Computed values

PBEsol predicts that Li$_{2}$TlAlSe$_{4}$ (I$\bar{4}$, #82) (-3% (001) biaxial strain) (remark: without LO-TO splitting) has a highest zone-center phonon of 396 cm⁻¹.

PBEsol gives Sc$_{4}$S$_{3}$O$_{4}$ (Amm2, #38) a static dielectric constant of 27.3.

Experiment gives In2S3 (β, I41/amd) a static permittivity of 13.5 (300 K, n-type). PBEsol gives In$_{2}$S$_{3}$ (Imm2, #44) (uniaxial strain ∥ [100]: +2%, transverse dimensions constant) (remark: doubtful) a static dielectric constant of 13.1.

PBEsol gives TlInSeCl$_{6}$ (I$\bar{4}$, #82) an electron effective mass of 0.50 electron masses.

r2SCAN predicts that SrW2O6 (C2/m) (-1.5% biaxial strain in the (001) plane) has a lowest optical phonon at the zone centre (negative if imaginary) of 108.7 cm⁻¹.

In experiments on Sb2Se3 (Pnma), the density is 5.81 g/cm³ (300 K). r²SCAN+D3(BJ) gives Sb$_{2}$Se$_{3}$ (P$\bar{3}$m1, #164) a density of 5.789 g/cm³, a mean distance to the nearest neighbour of 2.826 Å, a lattice constant a of 4.018 Å, a lattice constant c of 9.854 Å and a mean distance from the Sb site to its 6 nearest neighbours of 2.886 Å.

TPSS predicts that Ca$_{2}$HgSi (Fm$\bar{3}$m, #225) has a formation energy of -0.52 eV per atom.

PBEsol predicts that SrSnNb$_{2}$O$_{8}$ (C2/m, #12) (remark: without LO-TO splitting) has a highest zone-center phonon of 896 cm⁻¹.